{"formula": "rock-salt tin monophosphide", "case": "Al dopant on a Sn site (Al_Sn), 1 in 16", "xc": "PBEsol", "substitutional energy [eV]": -0.39}
{"formula": "InAlS3", "sg": "R32, No. 155", "case": "Zn dopant on an Al site (Zn_Al), 1 in 6", "xc": "SevenNet-0 (machine-learned potential)", "substitutional energy [eV]": 1.50}
{"formula": "Mg2Cu3Zn", "sg": "R-3m", "case": "Li substituting for Zn, 1 in 4", "xc": "rev-vdW-DF2", "remark": "doubtful: it includes the strain energy of another functional's geometry", "substitutional energy [eV]": 0.32}
{"formula": "Ba2NbTiO6", "sg": "P4/mmm", "case": "P substituting for O (next to 2 Ti), 1 in 24", "xc": "LDA", "remark": "doubtful: it includes the strain energy of another functional's geometry", "substitutional energy [eV]": 6.98}
{"formula": "FeCo3B2", "sg": "Fmm2, No. 42", "case": "Mn dopant on a Fe site (Mn_Fe), 1 in 6", "xc": "PBE", "substitutional energy [eV]": -0.18}
{"formula": "TiTaAl6", "sg": "P4/mmm, No. 123", "case": "Sn dopant on an Al site (Sn_Al) (next to 8 Al, 2 Ta and 2 Ti), 1 in 24", "xc": "optB88-vdW", "remark": "doubtful: it includes the strain energy of another functional's geometry", "substitutional energy [eV]": 1.17}
{"formula": "SnSSe", "sg": "Cm, No. 8", "case": "Br dopant on a Se site (Br_Se) (site 4 of 4), 1 in 8", "xc": "rev-vdW-DF2", "remark": "doubtful: it includes the strain energy of another functional's geometry", "substitutional energy [eV]": -0.52}
{"formula": "Cd4Se3S", "sg": "P-43m, No. 215", "case": "Te dopant on a S site (Te_S), 1 in 4", "xc": "BLYP+D3", "remark": "doubtful: it includes the strain energy of another functional's geometry", "substitutional energy [eV]": 0.90}
{"formula": "SnSi7", "sg": "R3", "case": "Ga substituting for Sn, 1 in 4", "xc": "LDA", "remark": "doubtful: it includes the strain energy of another functional's geometry", "substitutional energy [eV]": -0.21}
{"formula": "α-cristobalite silica", "sg": "P41212, No. 92", "case": "Ge dopant on a Si site (Ge_Si), 1 in 8", "xc": "PBE+D3", "remark": "doubtful: it includes the strain energy of another functional's geometry", "substitutional energy [eV]": 3.80}
{"formula": "zinc aluminate (ZnAl2O4)", "sg": "I41/amd, No. 141", "case": "Ga dopant on a Zn site (Ga_Zn), 1 in 4", "xc": "PW91", "remark": "doubtful: it includes the strain energy of another functional's geometry", "substitutional energy [eV]": 1.88}
{"formula": "W3MoSe6Te2", "sg": "P3m1", "case": "As substituting for Te (site 2 of 2), 1 in 8", "xc": "MACE-MPA-0+D3(BJ) (machine-learned potential)", "substitutional energy [eV]": -0.30}
{"formula": "MgZnSe2", "sg": "P3m1", "case": "In substituting for Zn, 1 in 9", "xc": "r²SCAN", "remark": "doubtful", "substitutional energy [eV]": 1.25}
{"formula": "Al2PAs", "sg": "P3m1, No. 156", "case": "Te dopant on an As site (Te_As), 1 in 9", "xc": "MACE-MPA-0 (machine-learned potential)", "substitutional energy [eV]": 0.15}
{"formula": "lanthanum copper oxyselenide (LaCuOSe)", "sg": "P4/nmm, No. 129", "case": "Pb dopant on a La site (Pb_La), 1 in 8", "xc": "LDA", "remark": "doubtful: it includes the strain energy of another functional's geometry", "substitutional energy [eV]": 5.76}
{"formula": "CdZnSSe", "sg": "R3m, No. 160", "case": "I dopant on a Se site (I_Se), 1 in 7", "xc": "r²SCAN", "remark": "doubtful: it includes the strain energy of another functional's geometry", "substitutional energy [eV]": 1.76}
{"formula": "Ta3AlC2 MAX phase", "case": "O dopant on a C site (O_C), 1 in 16", "xc": "PBE", "substitutional energy [eV]": -0.89}
{"formula": "GeSi2", "sg": "Cm, No. 8", "case": "As dopant on a Ge site (As_Ge) (site 4 of 4), 1 in 12", "xc": "PET-OMat-S (machine-learned potential)", "substitutional energy [eV]": 0.23}
{"formula": "NbCoTe2", "case": "Ni dopant on a Co site (Ni_Co) in a sheet, 1 in 8", "xc": "PBEsol", "substitutional energy [eV]": -0.31}
{"formula": "Ta2NbN3", "sg": "R32", "case": "V substituting for Ta, 1 in 8", "xc": "PET-OMAD-S (machine-learned potential)", "substitutional energy [eV]": 0.24}
{"formula": "TiSiC2", "sg": "R3m, No. 160", "case": "B dopant on a C site (B_C) (next to 1 Si and 3 Ti), 1 in 14", "xc": "MS2", "remark": "doubtful: it includes the strain energy of another functional's geometry", "substitutional energy [eV]": 2.41}
{"formula": "Ca3CdO4", "sg": "Cmmm, No. 65", "case": "P dopant on an O site (P_O) (next to 5 Ca and 1 Cd), 1 in 16", "xc": "PBE", "remark": "doubtful: it includes the strain energy of another functional's geometry", "substitutional energy [eV]": 6.52}
{"formula": "LuCu5", "sg": "I-4m2", "case": "Y substituting for Lu, under -2% of biaxial strain in the (001) plane, 1 in 4", "xc": "PBEsol", "remark": "doubtful", "substitutional energy [eV]": 0.19}
{"formula": "SnGe2Se2Te", "sg": "P3m1, No. 156", "case": "In dopant on a Sn site (In_Sn), 1 in 4", "xc": "WC", "remark": "doubtful: it includes the strain energy of another functional's geometry", "substitutional energy [eV]": 0.14}
{"formula": "TiSnS2Se2", "sg": "P3m1, No. 156", "case": "Sb dopant on a Ti site (Sb_Ti), 1 in 4", "xc": "optB86b-vdW", "remark": "doubtful: it includes the strain energy of another functional's geometry", "substitutional energy [eV]": 3.14}
{"formula": "InGa2N3", "sg": "Cm", "case": "Cd substituting for In (site 1 of 2), 1 in 4", "xc": "PBE+D3(BJ)", "remark": "doubtful: it includes the strain energy of another functional's geometry", "substitutional energy [eV]": 1.99}
{"formula": "MgZn7O8", "sg": "P3m1, No. 156", "case": "F dopant on an O site (F_O) (site 7 of 8), 1 in 24", "xc": "SevenNet-l3i5 (machine-learned potential)", "substitutional energy [eV]": -0.17}
{"formula": "ZnSiPAs", "sg": "R3m, No. 160", "case": "Li dopant on a Zn site (Li_Zn), 1 in 7", "xc": "PET-OMat-S (machine-learned potential)", "remark": "doubtful: it includes the strain energy of another functional's geometry", "substitutional energy [eV]": -0.19}
{"formula": "2H-molybdenum disulfide", "sg": "P63/mmc, No. 194", "case": "Sc dopant on a Mo site (Sc_Mo), 1 in 8", "xc": "PBEsol", "remark": "doubtful: it includes the strain energy of another functional's geometry", "substitutional energy [eV]": 0.77}
{"formula": "WMo3N4", "sg": "Cm, No. 8", "case": "Zr dopant on a W site (Zr_W) (site 1 of 2), 1 in 4", "xc": "PET-OMAD-S (machine-learned potential)", "remark": "doubtful", "substitutional energy [eV]": -2.21}
{"formula": "zinc-blende InSb", "sg": "F-43m", "case": "Ge substituting for Sb, 1 in 16", "xc": "SevenNet-l3i5 (machine-learned potential)", "substitutional energy [eV]": 0.41}
{"formula": "barium titanate (BaTiO3)", "sg": "Pm, No. 6", "case": "La dopant on a Ba site (La_Ba), 1 in 6", "xc": "PBEsol", "substitutional energy [eV]": -1.36}